| Compound | Space group | Theory | Result |
|---|---|---|---|
| rhombohedral TaHfVSe6 | No. 146 | PBE+D3(BJ) | heat of formation -0.91 eV atom⁻¹ |
| monoclinic InAl2NP2 | No. 6 | MACE-MPA-0 (machine-learned potential) | longitudinal acoustic velocity (polycrystalline average) 6.218 km s⁻¹; transverse wave speed c_T in a polycrystalline solid 3.198 km s⁻¹; Debye temperature Θ_D from the average sound velocity 404.0 K |